First-principles data

| compound | method | remark | activation energy for hopping down over the step edge, starting at the upper edge [eV] |
|---|---|---|---|
| single Pd adatom at a densely packed step edge of V(110) | RPBE | the same calculation in r2SCAN+rVV10 missed its lab check on barriers | 1.045 |